r²SCAN+rVV10 run on bare β-Si3N4(0001), reaction BCl3 → BCl2* + Cl* (dissociative adsorption), simulation box cross-sectional area: 1.50 nm2 (remark: not checked against measurements) finished: adsorption energy before reaction (negative if bound) = -1.79 eV, reaction energy (from the separated reactants to the product) = -4.44 eV
rev-vdW-DF2//r²SCAN+rVV10 run on α-cristobalite SiO2(101) with 4.9 single silanols per nm², etch step (*O)3Si(CH3) + OH(g) → (*O)3Si(CH2•) + H2O(g) (OH• taking H), 1.63 nm² cell (remark: not checked against measurements) finished: adsorption energy before reaction (negative if bound) = -0.61 eV, reaction energy (from the separated reactants to the separated products) = -0.77 eV, reaction energy (from the separated reactants to the adsorbed products, before desorption) = -1.38 eV, desorption energy of the gaseous product = 0.61 eV
HSE06-D3(BJ)//r²SCAN+rVV10 run on Si(111) whose top-layer Si atoms each carry one Cl, etch step (*Si)3SiCl + Br2(g) → (*Si)2SiBrCl + *SiBr (Br2 breaking the Si-Si back bond), periodic surface cell, 1.15 nm² in area (remark: not checked against measurements) finished: adsorption energy before reaction (negative if bound) = -0.25 eV
rev-vdW-DF2//r²SCAN+rVV10 run on hydroxylated monoclinic HfO2(-111) surface bearing 2.3 terminal OH and 2.3 bridging OH per nm², reaction O-BCl2* + H2O → O-BCl(OH)* + HCl (co-reactant's ligand exchange; following O-H* + BCl3 → O-BCl2* + HCl; the grafted B is bonded to two O of the surface), simulation box cross-sectional area: 1.31 nm2 (remark: not checked against measurements; the reference surface relaxed to a lower form) finished: adsorption energy before reaction (negative if bound) = -1.15 eV, reaction energy (from the separated reactants to the separated products, at the best site found) = -0.24 eV
rev-vdW-DF2//r²SCAN+rVV10 run on hydroxylated (0001) surface of α-Al2O3 with a bridging OH density of 15.3 nm⁻², reaction O-H* + Ni(iPr-amd)2 → O-Ni(iPr-amd)* + HiPr-amd (first ligand exchange; iPr-amd = N,N'-diisopropylacetamidinato), slab model with a 1.37 nm² lateral cell (remark: not checked against measurements) finished: adsorption energy before reaction (negative if bound) = -1.82 eV, reaction energy (from the separated reactants to the separated products) = 0.06 eV, reaction energy (from the separated reactants to the separated products, at the best site found) = -0.27 eV, reaction energy (from the separated reactants to the adsorbed products, before desorption) = -1.03 eV, desorption energy of the gaseous product = 1.09 eV
HSE06-D3(BJ)//r²SCAN+rVV10 with a CCSD(T) cluster correction run on Ge(111), with one H on each top Ge atom, etch step (*Ge)GeH2(OH) + H2O(g) → *GeH + GeH2(OH)2(g) (H2O breaking the last Ge-Ge back bond), 1.25 nm² cell (remark: not checked against measurements) finished: adsorption energy before reaction (negative if bound) = -0.28 eV, reaction energy (from the separated reactants to the separated products) = 0.34 eV, reaction energy (from the separated reactants to the adsorbed products, before desorption) = 0.12 eV, desorption energy of the gaseous product = 0.22 eV
rev-vdW-DF2//r²SCAN+rVV10 run on hydroxylated anatase TiO2(001), with 4.7 terminal OH per nm², reaction O-H* + Ti(C5Me5)(OMe)3 → O-Ti(C5Me5)(OMe)2* + MeOH (first ligand exchange), 1.28 nm² cell (remark: not checked against measurements) finished: adsorption energy before reaction (negative if bound) = -1.22 eV, reaction energy (from the separated reactants to the separated products) = -0.37 eV, reaction energy (from the separated reactants to the separated products, at the best site found) = -0.80 eV, reaction energy (from the separated reactants to the adsorbed products, before desorption) = -0.84 eV, desorption energy of the gaseous product = 0.47 eV